{"formula": "α-cristobalite SiO2(101) with 4.9 single silanols per nm²", "case": "band of the bend of OH bonded to Si (mixed with the Si-O stretch of OH bonded to Si; motion of the slab's own bonds; the higher in wavenumber of 2 such; 2 modes per cell) at the reacting site before the step O-SiMe3* + AlMe3 → O-AlMe2* + SiMe4 (earlier: SiMe3(NMe2) binds at O-H and loses NMe2 as HNMe2), 1.6 nm² cell", "xc": "rev-vdW-DF2", "remark": "such values missed their lab check in r2SCAN+rVV10", "intensity-weighted mean harmonic frequency [cm^-1]": 965}
{"formula": "amorphous Si₃N₄ with 4.3 NH₂/nm² and 4.3 NH/nm²", "case": "band of the symmetric N-H stretch of hydrogen-bonded NH2 bonded to Si (mixed with the antisymmetric N-H stretch of weakly hydrogen-bonded NH2 bonded to Si; one mode per cell) at the reacting site before the step N-H* + HfCl4 → N-HfCl3* + HCl, 1.2 nm² surface cell", "xc": "rev-vdW-DF2", "remark": "such values missed their lab check in r2SCAN+rVV10; one small patch, and a learned potential made the glass", "ω_harm [cm^-1]": 3411}
{"formula": "hydroxylated m-HfO₂(-111) surface (OH coverage: 2.3 nm⁻² terminal, 2.3 nm⁻² bridging)", "case": "band of the Ru-O stretch of OH bonded to Hf and Ru (mixed with the bend of OH bonded to Hf and Ru; one mode per cell) at the reacting site after the step O-H* + Ru(EtCp)(dmpd) → O-Ru(EtCp)* + Hdmpd (dmpd = 2,4-dimethylpentadienyl), 1.3 nm² surface cell", "xc": "r2SCAN+rVV10", "remark": "such values missed their lab check in r2SCAN+rVV10; the product may have lower forms; less sure, as it couples to atoms that were held", "ω_harm [cm^-1]": 495}
{"formula": "bare Ru(0001)", "case": "band of the skeletal bend at N bonded to two C and two Ru (mixed with the antisymmetric Ru-N stretch of N bonded to two C and two Ru; skeletal bend at Ru bonded to N and 9 Ru; the lower in wavenumber of 2 such; one mode per cell) at the reacting site after the step SiMe3* → SiMe2* + Me* (earlier: SiMe3(NMe2) dissociates at its bond to NMe2), 1.0 nm² cell", "xc": "DFT-PBEsol", "remark": "such values missed their lab check in r2SCAN+rVV10; the product may have lower forms", "ω_harm [cm^-1]": 400}